Simulation summary

| formula | space group | case | method | remark | isotropic ⁶⁹Ga hyperfine coupling a [MHz] | axial ⁶⁹Ga hyperfine coupling b (A∥ = a + 2b) [MHz] |
|---|---|---|---|---|---|---|
| wurtzite GaN | P63mc | Ca on Ga's site next to Ca on Ga's site, charge -1, spin 1/2, about Cs symmetry, nucleus: Ga with 4 N at 1.94 to 1.95 Å, 4.49 Å from the atom with the most spin, mean of 2 alike | DD-PBE0 on HSE06 geometries | the isotropic part lacks core polarization | -3.40 | 0.26 |
| monoclinic gallium oxide | - | sulfur-for-oxygen substitution, charge +3, spin 1/2, on the O site with 3 Ga at a mean 1.91 Å, about C1 symmetry, nucleus: Ga with 3 O at 1.78 to 1.81 Å and 1 S at 2.36 Å, 2.36 Å from the atom with the most spin | HSE06 hybrid DFT | this charge is never the stable one; the isotropic part lacks core polarization | -26.1 | -0.75 |